First-principles data

DLPNO-CCSD(T)/CBS//B3LYP-D4 plus ωB97M-V/SMD solvation gives the aqueous-phase reaction between H₃PO₄ and GeH₂(SiH₃)₂ forming P(O)(OH)₂(OGeH₂SiH₃) and SiH₄ (undissociated solutes at 1 mol L⁻¹ in pure water, no explicit solvent molecules) (remark: checked against only a few measurements) a Gibbs free energy of reaction at 25 °C of -10.5 kJ mol⁻¹.
rev-vdW-DF2//PBE0-D3(BJ) predicts that the gas-phase reaction CH3CH(OH)CH2NCH2 → CH3CH(CH2)OH + CH2N (remark: not checked against measurements) has a molar reaction enthalpy at 298 K of 314.3 kJ mol⁻¹.
r²SCAN predicts that an In atom (bonded to 6 O; 3.70 Å from the defect) at an O vacancy holding one H (charge -1; as H on metal; the missing O was bonded to 2 In and 1 Ga; nearest metals Ga at 1.7 Å, In at 2.1 Å, Zn at 2.7 Å, In at 3.4 Å and Zn at 3.5 Å) in amorphous InGaZnO_x (In/Ga/Zn molar ratio 4/2/3) (remark: such values missed their lab check, which had only other elements; a learned potential made the glass; it may ionize in a larger cell; metals trap two of the electrons, and in HSE06 such forms are almost never as stable as charge +1; includes a lasting rearrangement of the glass) has a nuclear quadrupole interaction constant C_Q(¹¹⁵In) of -159 MHz and a η_Q of 0.56.
PBEsol on HSE06 geometries predicts that an O vacancy (charge 0; 3.8 Å into the amorphous SiO2 from the interface; nearest its centre are Si at 1.4 Å, Si at 1.4 Å and O at 2.4 Å) in a stack of SiO2 on Si(111) (remark: atoms' shifts narrowly missed their lab check; one small model of the interface) has an initial-state ΔBE(Si 2p) due to the defect (avg. of 2 atoms, 1.4 Å from defect center) of 0.03 eV, an initial-state ΔBE(O 1s) due to the defect (avg. of 2 atoms, 2.4 Å from defect center) of 0.03 eV, an initial-state ΔBE(O 1s) due to the defect (avg. of 2 atoms, 2.5 Å from defect center) of 0.03 eV, an initial-state ΔBE(O 1s) due to the defect (avg. of 2 atoms, 2.6 Å from defect center) of 0.01 eV, an initial-state O 1s binding energy shift due to the defect, for a single atom 2.8 Å from the defect centre of 0.13 eV and an initial-state O 1s binding energy shift due to the defect, for a single atom 3.2 Å from the defect centre of 0.03 eV.